{"formula": "bixbyite diindium trioxide", "sg": "Ia-3", "case": "C dopant on an O site, net spin 0 μB at charge +6 and 1 μB at charge +5", "xc": "HSE06", "remark": "it has rearranged away from the named sites; one charge is never the lowest (negative U); an unsure charge correction; the host also self-traps holes; such barriers missed their lab check, and real ones can be far lower", "classical barrier for hole capture at charge state +5 (configuration-coordinate diagram) [eV]": 0.16}
{"formula": "tungsten(IV) selenide", "case": "struck W lattice atom, 2H polytype, bonded to 6 Se, 150-atom cell at 0 K, at r2SCAN+rVV10's lattice, kicked along [-1 0.52 0.48 0.11], 36° from pointing at a bonded neighbour, on a line that passes 0.9 Å from the W atom 3.2 Å ahead", "xc": "r²SCAN molecular dynamics", "maximum PKA displacement at a recoil energy of 35.7 eV [Å]": 2.42, "maximum PKA displacement at a recoil energy of 42.8 eV [Å]": 3.33, "maximum PKA displacement at a recoil energy of 46.9 eV [Å]": 3.59, "maximum PKA displacement at a recoil energy of 51.4 eV [Å]": 4.16}
{"formula": "zinc-blende GaP", "sg": "F-43m", "case": "Pd on Ga's site, net spin 2 μB at charge -1 and 1 μB at charge -2", "xc": "r2SCAN", "remark": "the spin is unsure; such values missed their lab check", "relaxation energy in charge state -1, from the equilibrium geometry of charge state -2 [eV]": 0.16, "electron–phonon coupling strength (Huang–Rhys factor) in charge state -1, from the geometry of charge state -2": 9.4, "effective mode energy in charge state -1, one-dimensional -1/-2 configuration coordinate [meV]": 16, "relaxation energy in charge state -2, from the equilibrium geometry of charge state -1 [eV]": 0.15, "electron–phonon coupling strength (Huang–Rhys factor) in charge state -2, from the geometry of charge state -1": 9.0, "effective mode energy in charge state -2, one-dimensional -1/-2 configuration coordinate [meV]": 15}
{"formula": "fluorinated hexagonal La2O3(0001), with 15.0 F per nm²", "case": "band of the antisymmetric La-F stretch of F bonded to three La (mixed with the antisymmetric La-F stretch of F bonded to four La; La-F stretch of F bonded to three La; 4 modes per cell), 1.2 nm² cell", "xc": "PBEsol", "remark": "such values missed their lab check in r2SCAN+rVV10; one of several forms of this termination; less sure, as it couples to atoms that were held", "intensity-weighted mean harmonic frequency [cm-1]": 311}
{"formula": "Si-C bond rupture in the SiF3-C2H5 model cluster by HF(aq), representing a pristine or plasma-processed low-k film", "case": "3 further explicit waters, etchant at 1 mol/L, associative path", "xc": "ωB97M-V/C-PCM//B3LYP-D4", "remark": "this method missed its lab check; the change with temperature is unreliable", "log₁₀(k_TST/s⁻¹) per bond (80 °C, [etchant] = 1 M)": -10.0}
{"formula": "B replacing Si near the interface of HfO2 on Si(001)", "case": "3.1 Å into the Si from interface 1, the upper (001) face of Si against HfO2", "xc": "HSE06", "remark": "one site in one model; shallow levels aren't counted", "charge state of lowest formation energy with EF at the silicon valence band edge [e]": 0.00, "stable charge state at the Si CBM [e]": -1}
{"formula": "a shorted capacitor of polar (Pca21) HfO2 (001) between Al(111) electrodes", "case": "8 cation planes thick, fcc Al strained to fit the film, abrupt single-domain model, polarization counted from cubic fluorite", "xc": "TASK on r²SCAN+rVV10 geometries", "remark": "not checked against measurements; the electrode is strained by up to 7.3%", "out-of-plane E-field in the film (negative if depolarizing) [MV/cm]": 1.6}
{"formula": "Pb-for-N substitution in a suspended h-BN monolayer", "xc": "HSE06", "remark": "such values missed their lab check", "(2+/1+) CTL above the VBM [eV]": -1.36, "ε(+2/+1) vs. vacuum [eV]": -7.93, "(1+/0) CTL above the VBM [eV]": 1.64, "ε(+1/0) vs. vacuum [eV]": -4.93, "acceptor ionization energy (0/1-) [eV]": 3.97, "ε(0/-1) vs. vacuum [eV]": -2.60}
{"formula": "the reactant complex of the gas-phase ligand exchange PtH2(MeCp)(CH3) + BH3 → PtH3(MeCp) + BH2CH3", "case": "singlet", "xc": "ωB97X-D3(BJ)", "length of the Pt–C bond that is cleaved in the reaction [Å]": 2.06, "bond order (Mayer) of the Pt–C bond broken on going from reactants to products": 0.93, "length of the B–H bond that is cleaved in the reaction [Å]": 1.20, "bond order (Mayer) of the B–H bond broken on going from reactants to products": 0.97, "Pt-H internuclear distance for the bond formed in going from reactants to products [Å]": 2.86, "Mayer bond index of the Pt-H bond that the reaction creates": 0.00}
{"formula": "second transition state in the aqueous cleavage of the Si-O bond of Si(OH)3-OHf(OH)3 (a cluster model of a silicate of Hf) by water (helped by H3PO4)", "case": "3 further explicit waters, etchant at 1 mol/L, associative path; at this point: Si-O breaks", "xc": "ωB97M-V/SMD//B3LYP-D4", "WBI of the Si–O bond to the leaving group": 0.21, "charge of the central Si in Knizia's intrinsic atomic orbital scheme [e]": 1.91, "leaving O atom charge (IAO) [e]": -0.83}
{"formula": "orthorhombic titanium disilicide", "sg": "Fddd", "case": "isolated 1.24 nm thick (010) slab, with a the shortest axis and c the longest, 18 atomic layers, both faces Si-terminated and cut 0.72 Å above the next Ti layer, with 4.9 F atoms/nm² adsorbed in an ordered layer on the top face", "xc": "PBEsol on rescaled r²SCAN geometries", "remark": "not checked against measurements", "adsorption energy per F atom relative to ½ F2 (negative = bound, no ZPE) [eV]": -4.22}
{"formula": "AlN(0001) with 75% F coverage relative to the top-layer Al sites", "case": "surface Al atom (bonded to F and 3 N; 1.7 Å below the adsorbate-free surface's top heavy atom; one of 3 alike) beside intact adsorbed acetylacetone (enol), coverage 1.00 per nm²", "xc": "r²SCAN on r²SCAN+rVV10 geometries", "remark": "the slab has an unscreened polarization field; a bond of the surface opens", "Al Bader charge (ground state) [e]": 2.43, "Q_Bader of Al (final state, incl. core-hole charge) [e]": 2.79, "difference between the highest and lowest initial-state Al 2p3/2 shifts of like atoms [eV]": 0.09}
{"formula": "intermediate of the gas-phase ligand exchange Sc(acac)3 + BH3 → ScH(acac)2 + BH2OC(CH3)(CHC(CH3)(O))", "case": "singlet, with both the old and the new bonds; acac: acetylacetonate", "xc": "ωB97X-D3(BJ)", "length of the Sc–O bond that is cleaved in the reaction [Å]": 2.15, "bond order (Mayer) of the Sc–O bond broken on going from reactants to products": 0.62, "length of the B–H bond that is cleaved in the reaction [Å]": 1.23, "bond order (Mayer) of the B–H bond broken on going from reactants to products": 0.78, "Sc-H internuclear distance for the bond formed in going from reactants to products [Å]": 2.22, "Mayer bond index of the Sc-H bond that the reaction creates": 0.22}
{"formula": "transfer of one hydrogen atom from Si2H6* to the surface, leaving SiH3SiH2*, on CoSi(100) (Co/Si-terminated, 3.4 preadsorbed CO/nm²)", "case": "1.17 nm² cell", "xc": "r²SCAN+rVV10//rev-vdW-DF2", "remark": "the same calculation in rev-vdW-DF2 missed its lab check on clean surfaces' barriers; it may split as it lands; no saddle was found on the path; the slab's lower magnetic state isn't used; the top lies below the separated reactants or products", "Ea along the proposed path (from the adsorbed reactant) [eV]": -0.10}
{"formula": "hydroxylated alpha-Al2O3(1-102), 4.1 terminal OH nm⁻² and 4.1 bridging OH nm⁻²", "case": "ordered monolayer of the aminosilane C22H49NSi (O-H* + R-SiMe2(NMe2) → O-SiMe2R* + HNMe2, R = octadecyl), 2.74 molecules per nm², 2 per cell", "xc": "BEEF-vdW on rev-vdW-DF2 geometries", "remark": "this kind of calculation missed its lab check; such changes were mostly too negative", "Φ_coated − Φ_uncoated (step in E_vac at zero band bending) [eV]": 0.15}
{"formula": "a-InGaZnO (In:Ga:Zn = 2:3:1)", "case": "nearest metal to an H on metal at an O vacancy holding one H (charge +1)", "xc": "r2SCAN", "remark": "such values missed their lab check; a learned potential made the glass; some sites include a lasting rearrangement of the glass", "arithmetic mean of the unsigned ⁷¹Ga quadrupole couplings C_Q (eQV_zz/h) at 20 such gallium sites [MHz]": 18.9, "min abs(C_Q) of ⁷¹Ga for 20 sites with Ga as that atom [MHz]": 3.1, "maximum absolute ⁷¹Ga quadrupolar coupling constant C_Q among 20 sites where that atom is Ga [MHz]": 29.7, "1σ spread in the absolute ⁷¹Ga quadrupole coupling constant C_Q across 20 sites where the atom is Ga [MHz]": 7.4, "average absolute C_Q of ⁷¹Ga, 13 sites with 3 O and 1 H neighbours [MHz]": 16.5, "average absolute C_Q of ⁷¹Ga, 7 sites with 4 O and 1 H neighbours [MHz]": 23.3}
{"formula": "H-doped MgZnO2 (Pmc2₁) with 1.56% of the O sites replaced by H (6.6×10²⁰ cm⁻³)", "case": "ordered alloy, periodic array of neutral dopants, site beside 2 Mg and 2 Zn, at the undoped r2SCAN lattice, site symmetry m, no spin-orbit coupling", "xc": "TASK on r²SCAN geometries", "remark": "not checked against measurements; another form is close in energy, and other methods may prefer it", "number of conduction electrons per impurity atom": 1}
{"formula": "reaction Ta(NH2)Cp2* → TaCp2(NH)* + H* on N-terminated ε-TaN(10-11)", "xc": "optB88-vdW//rev-vdW-DF2", "remark": "the same calculation in rev-vdW-DF2 missed its lab check", "forward barrier Ea,fwd, referenced to the adsorbed reactant [eV]": 1.20}
{"formula": "amorphous SiO2 with 1.4 free OH per nm²", "case": "one impact of a neutral 25 eV Xe atom, incident along the normal, on a line that passes 0.34 Å from O 0.6 Å below the top and 1.46 Å from Si 1.2 Å below the top, slab at 0 K, depths below the host's highest atom, negative above it", "xc": "r²SCAN molecular dynamics", "remark": "one trajectory, not a mean; a learned potential made the glass", "projectile depth d(t = 64.3 fs) [Å]": 0.13, "projectile depth d(t = 85.3 fs) [Å]": 0.71, "projectile depth d(t = 176.8 fs) [Å]": 2.22, "projectile depth d(t = 295.3 fs) [Å]": 3.31, "projectile depth d(t = 416.8 fs) [Å]": 3.11, "projectile depth d(t = 578.8 fs) [Å]": 2.10}
{"formula": "amorphous organosilicate dielectric (SiCOH) containing one -CH3 group per silicon atom (simulated as Si22C22O33H66)", "case": "reaction Si-O + H2S → Si-SH + H-O of one molecule with one Si-O bond, at one 1.62 Å bond picked as typical, with the attacked Si bonded to 3 O and 1 C, and the leaving O to 2 Si at an angle of 148° to the bond", "xc": "r²SCAN+rVV10", "remark": "the glass is a bond-switching model", "zero-point energy correction to the pre-reaction complex energy (relative to the free gas and the empty glass) [eV]": 0.06, "ZPVE contribution to the reaction energy ΔEr (w.r.t. the gas-phase reactant and guest-free glass) [eV]": 0.13}
{"formula": "fifth transition state in the aqueous cleavage of the Si-N bond of Si(NH2)(OH)2-NHSiH3 (a cluster model of silicon nitride) by water (helped by NH3)", "case": "3 further explicit waters, etchant at 1 mol/L, associative path; at this point: Si-N breaks", "xc": "ωB97M-V/SMD//B3LYP-D4", "WBI of the Si–N bond to the leaving group": 0.23, "charge of the central Si in Knizia's intrinsic atomic orbital scheme [e]": 1.82, "leaving N atom charge (IAO) [e]": -0.96}
{"formula": "elemental silicon-I", "case": "Ge at a substitutional site paired with Te at a substitutional site, charge +1, spin 1/2, about C3v symmetry, nucleus: Si with 4 Si at 2.35 to 2.36 Å, 3.61 Å from the atom with the most spin, mean of 3 alike", "xc": "DD-PBE0 on HSE06 geometries", "remark": "probably depends on the cell's size; sensitive to the k-mesh; the isotropic part lacks core polarization", "²⁹Si a_iso [MHz]": -5.13, "anisotropic part b of the silicon-29 hyperfine interaction (where A∥ = a + 2b) [MHz]": 0.21}
{"formula": "diamond (carbon)", "case": "Zn at a substitutional site, net spin 3 μB at charge +1 and 2 μB at charge 0", "xc": "r2SCAN", "remark": "the spin is unsure; this method missed its lab check", "(1+/0) CTL above the VBM [eV]": 0.56, "donor ionization energy (1+/0) [eV]": 3.80}
{"formula": "interstitial H near the interface of amorphous Al2O3 on SnO(001)", "case": "0.2 Å into the SnO from interface 1, bonded to 1 O at charge +1, bonded to 1 Sn at charge -1", "xc": "HISS", "remark": "one site in one model; one charge is only metastable; the same calculation in HSE06 missed its lab check", "energy of the +1/0 transition level relative to the valence-band edge of SnO [eV]": 1.93, "energy of the +1/-1 transition level relative to the valence-band edge of SnO [eV]": 0.70, "energy of the 0/-1 transition level relative to the valence-band edge of SnO [eV]": -0.52}